First-principles data

formula	space group	system	functional	result
Mg2Ir5B2As	P4/mbm	-	r²SCAN	D(E) averaged from about 0.4 eV below to about 0.4 eV above EF 0.238 states/eV per atom
CrAu5	Cmmm	neutral Cr-on-Au antisite (site 2 of 3), 24-atom cell	HSE	D(E) averaged from about 0.4 eV below to about 0.4 eV above EF 0.271 states/eV per atom; spin polarisation near the Fermi level 1.11 %; total magnetization of the cell 4.594 μ_B; maximum site-projected spin moment 4.148 μ_B
monoclinic Hf₃Nb₃TiC₇	Cm	neutral C interstitial (Cᵢ), 42-atom cell	HSE	D(E) averaged from about 0.4 eV below to about 0.4 eV above EF 0.202 states/eV per atom
hexagonal Mo₂Ga₂C	P6₃/mmc	Al substituting for Mo (Al_Mo), 25% Al	GGA-PBEsol	D(E) averaged from about 0.4 eV below to about 0.4 eV above EF 0.383 states/eV per atom
triclinic Ag₇Al₃	P1̄	Zn substituting for Al (Zn_Al) (next to 12 Ag), 1 in 9	r2SCAN+SOC	D(E) averaged from about 0.4 eV below to about 0.4 eV above EF 0.261 states/eV per atom
4H-Ag	-	Cu substitutional (Cu_Ag) (site 2 of 2), 1 in 36	GGA-PBEsol	D(E) averaged from about 0.4 eV below to about 0.4 eV above EF 0.283 states/eV per atom
half-Heusler MgPdSb	F4̄3m	-	GGA-PBEsol	D(E) averaged from about 0.4 eV below to about 0.4 eV above EF 0.396 states/eV per atom
tetragonal ZrTaIr₆	P4/mmm	neutral Zr on the Ta site (Zr_Ta), 32-atom cell	HSE	D(E) averaged from about 0.4 eV below to about 0.4 eV above EF 0.382 states/eV per atom
rhombohedral Sc₂AsTe	R3̄m	Br substituting for Te (Br_Te), 1 in 7	HISS	D(E) averaged from about 0.4 eV below to about 0.4 eV above EF 0.362 states/eV per atom
ZrTaC2	P3m1	neutral Zr vacancy (site 3 of 3), 36-atom cell	GGA-PBEsol	D(E) averaged from about 0.4 eV below to about 0.4 eV above EF 0.281 states/eV per atom
hexagonal ZrNbRh₆	P6₃/mmc	neutral Nb-site vacancy (V_Nb), 48-atom cell	TM	D(E) averaged from about 0.4 eV below to about 0.4 eV above EF 0.909 states/eV per atom
trigonal ZrRh₃Zn₂	P3̄m1	neutral Zn on the Zr site (Zn_Zr), 36-atom cell	vdW-DF3-opt1	D(E) averaged from about 0.4 eV below to about 0.4 eV above EF 0.409 states/eV per atom